Simulation summary

With r2SCAN+rVV10 with HSE06 band edges, we obtain for cubic Y2O3 (110) deposited on cubic PbSe (110) a valence band offset ΔEv (positive if lower in PbSe) of -2.44 eV and a conduction band offset ΔEc (positive if lower in PbSe) of 2.93 eV.
Calculations on cubic NbRuSb (110) deposited on ferroelectric orthorhombic ZrO2 (110) with r2SCAN+rVV10 with HSE06 band edges yield a valence band offset ΔEv (positive if lower in ZrO2) of 3.63 eV and a conduction band offset ΔEc (positive if lower in ZrO2) of -0.877 eV.
Calculations on enargite-type Cu3PSe4 (010) deposited on fluorite CaF2 (111) with r2SCAN+rVV10 with HSE06 band edges yield a valence band offset ΔEv (positive if lower in CaF2) of 4.81 eV and a conduction band offset ΔEc (positive if lower in CaF2) of -3.61 eV.
With r2SCAN+rVV10 with HSE06 band edges, we obtain for rhombohedral CaCN2 (11-20) deposited on tetragonal BaTiO3 (110) a valence band offset ΔEv (positive if lower in BaTiO3) of 1.09 eV and a conduction band offset ΔEc (positive if lower in BaTiO3) of 2.66 eV.
With r2SCAN+rVV10 with HSE06 band edges, we obtain for rhombohedral CdCN2 (01-12) deposited on kesterite Cu2ZnSnS4 (100) a valence band offset ΔEv (positive if lower in Cu2ZnSnS4) of -0.970 eV and a conduction band offset ΔEc (positive if lower in Cu2ZnSnS4) of 1.30 eV.
With r2SCAN+rVV10 with HSE06 band edges, we obtain for P63/mmc K3P(10-10) on F-43m InP(110) a valence band offset ΔEv (positive if lower in InP) of 1.06 eV and a conduction band offset ΔEc (positive if lower in InP) of 0.549 eV.
With r2SCAN+rVV10 with HSE06 band edges, we obtain for Ia-3 Y2O3(110) on R3m RbIO3(11-20) a valence band offset ΔEv (positive if lower in RbIO3) of -0.293 eV and a conduction band offset ΔEc (positive if lower in RbIO3) of 1.80 eV.
With r2SCAN+rVV10 with HSE06 band edges, we obtain for cubic RbCl (110) deposited on hexagonal CdS (11-20) a valence band offset ΔEv (positive if lower in CdS) of -1.88 eV and a conduction band offset ΔEc (positive if lower in CdS) of 2.22 eV.
With r2SCAN+rVV10 with HSE06 band edges, we obtain for Pm-3m KMgH3(110) on Pm-3m BaSnO3(100), fit 3 a valence band offset ΔEv (positive if lower in BaSnO3) of 1.39 eV and a conduction band offset ΔEc (positive if lower in BaSnO3) of 2.42 eV.
Calculations on β-ThCl4 (001) deposited on cubic Si (100), lattice match 2 with r2SCAN+rVV10 with HSE06 band edges yield a valence band offset ΔEv (positive if lower in Si) of -2.86 eV and a conduction band offset ΔEc (positive if lower in Si) of 1.10 eV.
With r2SCAN+rVV10 with HSE06 band edges, we obtain for Pnma SrCaGe(101) on Pmn21 Cu2ZnSiS4(110) a valence band offset ΔEv (positive if lower in Cu2ZnSiS4) of 1.61 eV and a conduction band offset ΔEc (positive if lower in Cu2ZnSiS4) of -0.238 eV.
With r2SCAN+rVV10 with HSE06 band edges, we obtain for tetragonal AgGaSe2 (103) deposited on 4H SiC (10-10) a valence band offset ΔEv (positive if lower in SiC) of 1.05 eV and a conduction band offset ΔEc (positive if lower in SiC) of -0.703 eV.
Calculations on trigonal MgI2 (0001) deposited on monoclinic SrSiO3 (10-1) with r2SCAN+rVV10 with HSE06 band edges yield a valence band offset ΔEv (positive if lower in SrSiO3) of 1.28 eV and a conduction band offset ΔEc (positive if lower in SrSiO3) of -1.04 eV.
With r2SCAN+rVV10 with HSE06 band edges, we obtain for tetragonal MgAs4 (101) deposited on hexagonal BeO (10-10) a valence band offset ΔEv (positive if lower in BeO) of 3.49 eV and a conduction band offset ΔEc (positive if lower in BeO) of -4.71 eV.
With r2SCAN+rVV10 with HSE06 band edges, we obtain for cubic PtP2 (110) deposited on cubic GaN (110) a valence band offset ΔEv (positive if lower in GaN) of 1.37 eV and a conduction band offset ΔEc (positive if lower in GaN) of 0.125 eV.
Calculations on monoclinic SrAl4O7 (001) deposited on Th3P4-type Th3Sb4 (110) with r2SCAN+rVV10 with HSE06 band edges yield a valence band offset ΔEv (positive if lower in Th3Sb4) of -4.48 eV and a conduction band offset ΔEc (positive if lower in Th3Sb4) of 0.972 eV.
Calculations on tetragonal BaCu2O2 (001) deposited on tetragonal BaTiO3 (100) with r2SCAN+rVV10 with HSE06 band edges yield a valence band offset ΔEv (positive if lower in BaTiO3) of 0.971 eV and a conduction band offset ΔEc (positive if lower in BaTiO3) of 0.271 eV.
With r2SCAN+rVV10 with HSE06 band edges, we obtain for Fm-3m Li3Sb(110) on P-4m2 AlInP2(112) [zincblende (110)] a valence band offset ΔEv (positive if lower in AlInP2) of 1.31 eV and a conduction band offset ΔEc (positive if lower in AlInP2) of 0.150 eV.
Calculations on Pm-3m CsHgF3(110) on Pm-3m SrTiO3(110) with r2SCAN+rVV10 with HSE06 band edges yield a valence band offset ΔEv (positive if lower in SrTiO3) of -0.617 eV and a conduction band offset ΔEc (positive if lower in SrTiO3) of -1.62 eV.
Calculations on cubic CsPbCl3 (100) deposited on cubic SrTiO3 (100) with r2SCAN+rVV10 with HSE06 band edges yield a valence band offset ΔEv (positive if lower in SrTiO3) of 2.51 eV and a conduction band offset ΔEc (positive if lower in SrTiO3) of 0.722 eV.
With r2SCAN+rVV10 with HSE06 band edges, we obtain for R-3c Ga2O3(0001) on R-3m Sb2Te3(0001) a valence band offset ΔEv (positive if lower in Sb2Te3) of -2.21 eV and a conduction band offset ΔEc (positive if lower in Sb2Te3) of 2.21 eV.
With r2SCAN+rVV10 with HSE06 band edges, we obtain for defect chalcopyrite ZnAl2Se4 (100) deposited on cubic Si (100) a valence band offset ΔEv (positive if lower in Si) of -0.961 eV and a conduction band offset ΔEc (positive if lower in Si) of 1.15 eV.
With r2SCAN+rVV10 with HSE06 band edges, we obtain for rhombohedral Sr3P2O8 (0001) deposited on tetragonal MgF2 (101) a valence band offset ΔEv (positive if lower in MgF2) of 4.77 eV and a conduction band offset ΔEc (positive if lower in MgF2) of 2.67 eV.
Calculations on tetragonal BaO2 (001) deposited on orthorhombic NdRhO3 (100) with r2SCAN+rVV10 with HSE06 band edges (remark: 4f levels left out) yield a valence band offset ΔEv (positive if lower in NdRhO3) of -0.771 eV and a conduction band offset ΔEc (positive if lower in NdRhO3) of 0.823 eV.